palladium thallium sulfide Pd₃Tl₂S₂ in R-3m, No. 166, Ge substituting for Tl (8-fold site), 1 in 8
functional: r2SCAN meta-GGA
average DOS within approximately ±0.4 eV of the Fermi level: 0.503 states/eV per atom

HfVS₂Te₂ in P2/m, No. 10
functional: rVV10
average DOS within approximately ±0.4 eV of the Fermi level: 0.633 states/eV per atom
spin polarization around the Fermi energy: 62.47 %
maximum local spin moment: 1.316 μB

Li2IrSi3 in P63/mmc, neutral Si-on-Li antisite, 36-atom cell
functional: AM05
average DOS within approximately ±0.4 eV of the Fermi level: 0.195 states/eV per atom

TiRhPtZn in I-4m2
functional: HSE06 hybrid DFT
average DOS within approximately ±0.4 eV of the Fermi level: 0.277 states/eV per atom

Ti-Nb-W-Al compound TiNbWAl in F-43m, No. 216
functional: r2SCAN-L
average DOS within approximately ±0.4 eV of the Fermi level: 0.606 states/eV per atom

Cs2AgPbBrCl5 in I4
functional: DFT-LDA
average DOS within approximately ±0.4 eV of the Fermi level: 0.129 states/eV per atom
excess enthalpy over a mechanical mixture of I4/m Cs₂AgPbCl₆ and I4/m Cs₂AgPbBr₆: 3.297 meV per atom

β-Nb2C in P-31m, Cd substituting for Nb, 1 in 18
functional: SCAN+rVV10
average DOS within approximately ±0.4 eV of the Fermi level: 0.452 states/eV per atom

IrRhNiAl3 in P3m1, neutral Ir vacancy, 36-atom cell
functional: TPSS
average DOS within approximately ±0.4 eV of the Fermi level: 0.451 states/eV per atom

magnesium lanthanum iridium germanide MgLa₂Ir₃Ge₄ in C222, No. 21, Ga substituting for Ge (site 1 of 3), 1 in 12
functional: GAM
average DOS within approximately ±0.4 eV of the Fermi level: 0.678 states/eV per atom

Zr₂BTe in P6₃/mmc, No. 194, neutral Zr vacancy, 32-atom cell
functional: r2SCAN+SOC
average DOS within approximately ±0.4 eV of the Fermi level: 0.454 states/eV per atom

iridium nickel silicide Ir₃NiSi₂ in P-4m2, No. 115, As substituting for Si, 1 in 8
functional: HSE06 hybrid DFT
average DOS within approximately ±0.4 eV of the Fermi level: 0.375 states/eV per atom

vanadium indium oxide VIn₃O₆ in R3, No. 146
functional: GGA-PBEsol
average DOS within approximately ±0.4 eV of the Fermi level: 0.367 states/eV per atom
spin polarization around the Fermi energy: 93.67 %
maximum local spin moment: 1.694 μB
excess enthalpy over a mechanical mixture of R-3c In₂O₃ and R-3c V₂O₃: 70.21 meV per atom

Pd9AuSn2 in P4/mmm, neutral Pd vacancy (site 1 of 4), 24-atom cell
functional: r2SCAN meta-GGA
average DOS within approximately ±0.4 eV of the Fermi level: 0.673 states/eV per atom

Zr2Ag3 in I4/mmm, Sc substituting for Zr, 1 in 10
functional: r2SCAN meta-GGA
average DOS within approximately ±0.4 eV of the Fermi level: 0.451 states/eV per atom

Pd-Al compound Pd₃Al in I4/mcm, No. 140, Pb substituting for Al, 1 in 8
functional: optB88-vdW
average DOS within approximately ±0.4 eV of the Fermi level: 0.556 states/eV per atom

lithium iridium lead oxide LiIrPb₂O₆ in R3, No. 146, Pt substituting for Li, 1 in 4
functional: r2SCAN+SOC
average DOS within approximately ±0.4 eV of the Fermi level: 0.380 states/eV per atom